DFT results

Formula, Space group, Case, Functional, Remark, Highest Γ-point phonon frequency [1/cm], measured
CdCl2, R-3m, (0001)-plane biaxial strain: -1%, r²SCAN+D3(BJ)-ATM, without LO-TO splitting, 233, -
K4Ag2AsBi, Amm2, -, PBEsol, without LO-TO splitting, 212, -
Ta2W, P-3m1, -, EAM (force field), without LO-TO splitting, 170, -
β-Sn, I41/amd, -, PET-OMAD-S (machine-learned potential), without LO-TO splitting, 130, "highest zone-centre phonon 132.5 cm⁻¹ (β-Sn, Γ5 mode, neutron scattering)"